r2SCAN with HSE06 band edges gives As vacancy in Be2SnSiAs4 (space group I-4) a unpaired electrons (charge +1) of 0.00, a unpaired electrons (charge 0) of 1 and a unpaired electrons (charge -1) of 0.00.
r2SCAN+rVV10 predicts that CuSb₆O₈(SO₄)₂ (space group P1̄) has a nearest neighbours (O–S) of 1.46 Å, a nearest neighbours (Cu–O) of 1.94 Å and a nearest neighbours (Sb–O) of 2.00 Å.
r2SCAN+rVV10 with HSE06 band edges gives a V_Tl center in TlLuTe₂ (space group R3̄m) (remark: Its formation energy is below zero at every Fermi level, so either the crystal takes up this defect in bulk, or a competing phase that would limit it isn't listed) a transition level above valence band (0/-1) of 0.01 eV and a transition level below conduction band (0/-1) of 0.95 eV.
PBE0 predicts that Ge_Ga-Si_Ga in beta-Ga₂O₃ has a binding energy (positive if they attract) (Ge_Ga(+1) + Si_Ga(+1) → Ge_Ga–Si_Ga(+2)) of -0.36 eV.